Computed values

rhombohedral CoAl₅ [R3̄c, no. 167]
functional: MACE-MPA-0 (machine-learned potential)
formation energy: -0.11 eV per atom

monoclinic SnSi₅ [P2₁/m, no. 11], (001) biaxial strain, ε = -1%
functional: r2SCAN meta-GGA
remark: doubtful: the gap is so narrow that the bands may be inverted
harmonic mean of the directional hole effective masses: 0.248 mₑ

trigonal YAl₅N₆ [P3̄m1, no. 164], at 4 GPa
functional: r2SCAN meta-GGA
unit-cell edge length a: 2.948 angstrom
unit cell dimension c: 14.50 angstrom
density: 4.686 g cm⁻³
average nearest-neighbor distance ⟨d_NN⟩: 2.066 angstrom
minimum distance from N to its nearest neighbors: 2.031 angstrom
largest N–ligand distance in the first coordination shell: 2.287 angstrom

rhombohedral CrNi₃ [R3̄m, no. 166]
functional: DFT (PBE)
unit-cell edge length a: 2.491 angstrom
unit cell dimension c: 24.60 angstrom
density: 8.599 g cm⁻³
average nearest-neighbor distance ⟨d_NN⟩: 2.491 angstrom

cubic ordered Sn₀.₁₂₅Si₀.₈₇₅ [P4̄3m, no. 215], (001) biaxial strain, ε = -0.5%
functional: MS2
volume: 21.5 Å3/atom

Ti3Cr3Al2C4 [P-3m1]
functional: DFT (PBE)
net spin moment: 0.11 μB per atom

monoclinic tetraphosphorus pentasulfide [P2₁/m, no. 11]
functional: r2SCAN+D3(BJ)
unit-cell edge length a: 6.360 angstrom
lattice parameter b: 10.85 angstrom
unit cell dimension c: 6.598 angstrom
density: 2.305 g cm⁻³
average nearest-neighbor distance ⟨d_NN⟩: 2.107 angstrom
β (conventional cell): 115.9 degrees
measured: density = 2.26 g/cm³ (β, single crystal, X-ray density, X-ray diffraction)

CSiO4 [F-43m]
functional: MACE-MPA-0+D3(BJ) (machine-learned potential)
polycrystalline shear modulus in the Voigt-Reuss-Hill approximation: 70.46 GPa
E_VRH: 187.7 GPa
elastic tensor component C11: 239.1 GPa
elastic tensor component C12: 159.5 GPa
elastic tensor component C44: 103.2 GPa
Hill-averaged Poisson ratio: 0.332

tetragonal Sr₂RuSnO₆ [I4/m, no. 87], at 2.5 GPa
functional: optB88-vdW
net spin moment: 0.20 μB per atom

orthorhombic CoPd₃Ni₂ [Amm2, no. 38], (001) biaxial strain, ε = +3%
functional: DFT (PBEsol)
largest Pd–ligand distance in the first coordination shell: 2.724 angstrom
(001) out-of-plane strain: -2.663 %

orthorhombic Pb₂InVO₆ [Pmm2, no. 25], (001)-plane biaxial strain: +2%, cell clamped out of plane
functional: DFT-LDA
elastic strain energy: 8.700 meV per atom
mean biaxial stress (tension positive): 4.727 GPa

AgIn [C2/m]
functional: DFT (PBEsol)
theoretical band gap E_g: 0.00 eV